Q: What does PET-MAD-S 1.6 (machine-learned potential) give for a neutral Mg antisite on the Zn site (Mg_Zn) in orthorhombic Zn2MgSr5 (space group Fmmm) (32-atom host supercell, chemical potentials taken from the elemental phases)?
A: The formation energy is 0.51 eV.

Task: estimate the PET-OMat-S (machine-learned potential) result for a neutral Te vacancy (V_Te) in tetragonal Cr2SnTe4 (space group I41/amd) (28-atom host supercell, chemical potentials taken from the elemental phases).
Answer: formation energy 1.62 eV

Q: What does r2SCAN give for a neutral Sr vacancy (V_Sr) (9-fold site) in monoclinic AuSr6N (space group C2/m) (32-atom host supercell, chemical potentials taken from the elemental phases)?
A: The formation energy is 1.29 eV.

Task: estimate the HSE06 result for a neutral Rh antisite on the W site (Rh_W) (site 3 of 3) in orthorhombic Rh5W3 (space group Amm2) (Rh-rich case, periodic cell with 32 atoms) (remark: doubtful: it includes the strain energy of another functional's geometry).
Answer: formation energy -0.70 eV

Q: What does SevenNet-l3i5 (machine-learned potential) give for a neutral Sc vacancy (site 4 of 4) in Sc4In2AlN7 (space group Cm) (42-atom cell, from the pure elements)?
A: The formation energy is 6.17 eV.

Q: What does PBEsol give for a neutral P vacancy (V_P) in a sheet of ZnPS3 (30-atom host supercell, chemical potentials taken from the elemental phases)?
A: The formation energy is 2.22 eV.

Q: What does r²SCAN+D3(BJ)-ATM give for a neutral Sb vacancy in SrZnSbF (space group P4/nmm) (32-atom cell, from the pure elements) (remark: doubtful)?
A: The formation energy is 2.20 eV.

Task: estimate the HSE06 result for a neutral Ge vacancy (V_Ge) in tetragonal Pt2Ge (space group I4/mmm) (Ge-rich case, periodic cell with 24 atoms) (remark: doubtful: it includes the strain energy of another functional's geometry).
Answer: formation energy 3.05 eV

Task: estimate the HSE06 result for a neutral Al vacancy (site 2 of 4) in Sc2GaAl5N8 (space group Cm) (64-atom cell, from the pure elements).
Answer: formation energy 9.92 eV

Task: estimate the BEEF-vdW result for a neutral Se antisite on the S site (Se_S) in rhombohedral Pb7S6Se (space group R-3) (28-atom host supercell, chemical potentials taken from the elemental phases) (remark: doubtful: it includes the strain energy of another functional's geometry).
Answer: formation energy 0.24 eV

Task: estimate the GAM result for a neutral Pd vacancy (V_Pd) (site 2 of 2) in tetragonal AgPd3S4 (space group P42/m) (32-atom host supercell, chemical potentials taken from the elemental phases) (remark: doubtful: it includes the strain energy of another functional's geometry).
Answer: formation energy 1.76 eV

Q: What does PBEsol give for a neutral S vacancy (V_S) (site 1 of 2) in rhombohedral Y8GeP3S4 (space group R-3m) (32-atom host supercell, chemical potentials taken from the elemental phases)?
A: The formation energy is 4.61 eV.